Simulation summary

DFT-PBE gives K6Cl5Br (P2/m) a shortest distance between two atoms of 3.164 Å. DFT-PBEsol predicts that Sc3In2AlN6 (C2/m) has a shortest distance between two atoms of 2.131 Å. DFT-PBE predicts that H-LaBO3 (P2_1/m) has a shortest distance between two atoms of 1.381 Å. DFT (r2SCAN) gives Co2GeSi (P21) a shortest distance between two atoms of 2.301 Å. DFT-PBEsol gives TaAs2 (C2/m) a shortest distance between two atoms of 2.441 Å. DFT-PBE predicts that LiPS3 (C2/m) has a shortest distance between two atoms of 1.997 Å. DFT-PBEsol gives ordered Sc0.5In0.5N (C2/m) a shortest distance between two atoms of 2.225 Å. DFT-PBE predicts that TiTaGe2Si2 (C2) has a shortest distance between two atoms of 2.581 Å. DFT-PBEsol predicts that Al6P3As2Sb (C2) has a shortest distance between two atoms of 2.389 Å. DFT-PBEsol predicts that Zr5CN4 (C2/m) has a shortest distance between two atoms of 2.264 Å. DFT-PBEsol predicts that FeCrSi2 (P2_1) has a shortest distance between two atoms of 2.233 Å. DFT-PBE predicts that Sr2ZnWO6 (P21/c) has a shortest distance between two atoms of 1.940 Å.